Simulation summary

- ordered Hf0.4Zr0.6O2 [I4/mmm, #139], +0.75% (001) biaxial strain: GGA-PBE calculated direct gap E_g,dir 3.343 eV
- Li3Pb [Fm-3m, #225]: GGA-PBE softest optical mode frequency at q = 0 (negative if unstable) 191.1 cm-1